Computed values

crystal & space group & functional & result \\
\hline
orthorhombic ordered Al2Hf0.5Ti0.5O5 & Amm2, No. 38 & r2SCAN & mean Hf–neighbor distance (6 nearest neighbors) 2.076 Å \\
orthorhombic Hf3PbO8 & Immm, No. 71 & r2SCAN & mean Hf–neighbor distance (6 nearest neighbors) 2.093 Å \\
monoclinic Hf3S4Se2 & Cm, No. 8 & r²SCAN+D3(BJ) & mean Hf–neighbor distance (6 nearest neighbors) 2.583 Å \\
monoclinic HfSn2Se4Te2 & C2/m, No. 12 & rVV10 & mean Hf–neighbor distance (6 nearest neighbors) 2.728 Å; mean Sn–neighbor distance (6 nearest neighbors) 3.076 Å \\